Computed values

a-SiO2 with a surface OH coverage of 4.1 per nm², isopropoxodimethylaluminium adsorbed on a full inhibitor layer of (dimethylamino)trimethylsilane (bound by SiMe3(NMe2) + H* → SiC3H9* + C2H7N; 2.8 per nm²), less one molecule per cell,, surface cell area 1.45 nm²
functional: r2SCAN+rVV10
remark: one patch of a glass that a learned potential made; the slab has a lower form
minimum interatomic distance between Al of the adsorbed molecule and O of the substrate surface: 1.99 Å
height of the precursor Al atom above the topmost heavy atom of the undisturbed layer: -0.2 Å
net Bader charge on the adsorbed molecule: 0.03 e